| Crystal | Symmetry | System | Functional | Remark | Result |
|---|---|---|---|---|---|
| α-quartz silica | - | S_O-Hᵢ associate, μ_tot(q = +2) = 1 μB, μ_tot(q = +1) = 0 μB, q = +1 in a metastable atomic configuration | DD-r²SCAN | the same atoms are lower as another defect; the pair isn't bound at some charges; such barriers missed their lab check, and real ones can be far lower | hole capture barrier Eb (classical, CCD, initial charge state q = +1) 0.10 eV; ΔEb for h⁺ capture (Marcus), initial charge state +1 0.08 eV |
| β-gallium(III) oxide | C2/m, monoclinic | Ti_Ga-Hᵢ associate, at the Ga site with 6 O neighbors (average distance 2.00 Å), spin moment 0 μB in the +2 charge state and 1 μB in the +1 charge state, with the +1 charge state in a metastable structure | HISS | the pair isn't bound at some charges; the host also self-traps holes; such barriers missed their lab check, and real ones can be far lower | hole capture barrier Eb (classical, CCD, initial charge state q = +1) 1.22 eV; ΔEb for h⁺ capture (Marcus), initial charge state +1 1.05 eV |
| ferroelectric orthorhombic hafnia | - | W_Hf, total spin moment of 0 μB in the +2 charge state and 1 μB in the +1 charge state | DD-r²SCAN | from an extrapolated curve; such barriers missed their lab check, and real ones can be far lower | classical e⁻ capture barrier (CCD curve crossing, q_initial = +2) 1.89 eV |
| GaP (gallium phosphide) | - | Gaᵢ, μ_tot(q = +2) = 1 μB, μ_tot(q = +1) = 0 μB, q = +1 in a metastable atomic configuration | HSE06 | such barriers missed their lab check, and real ones can be far lower | hole capture barrier Eb (classical, CCD, initial charge state q = +1) 0.45 eV; ΔEb for h⁺ capture (Marcus), initial charge state +1 0.54 eV |
| Ge (germanium) | - | V_Ge-Oᵢ associate, total spin moment of 1 μB in the -1 charge state and 0 μB in the -2 charge state | HISS | from an extrapolated curve; such barriers missed their lab check, and real ones can be far lower | hole capture barrier Eb (classical, CCD, initial charge state q = -2) 0.75 eV |
| 4H-silicon carbide | - | O_C-Sc_Si associate, C_h–Si_k site pair, total magnetization 0 μ_B (q = +1) and 1 μ_B (q = 0) | DD-r²SCAN | the carrier changes its orbital on the way; from an extrapolated curve; such barriers missed their lab check, and real ones can be far lower | classical e⁻ capture barrier (CCD curve crossing, q_initial = +1) 0.01 eV; Marcus-theory energy barrier to electron capture, initial charge +1 0.01 eV; ΔEb for h⁺ capture (Marcus), initial charge state 0 0.48 eV |
| cassiterite (tin dioxide) | - | Mn_Sn, total spin moment of 4 μB in the +1 charge state and 3 μB in the 0 charge state | HSE06 | the carrier changes its orbital on the way; such barriers missed their lab check, and real ones can be far lower | classical e⁻ capture barrier (CCD curve crossing, q_initial = +1) 0.44 eV |
| rutile (titanium dioxide) | - | Os_Ti, total spin moment of 1 μB in the +3 charge state and 2 μB in the +2 charge state | HISS | depends on the cell's size; from an extrapolated curve; such barriers missed their lab check, and real ones can be far lower | classical e⁻ capture barrier (CCD curve crossing, q_initial = +3) 1.55 eV |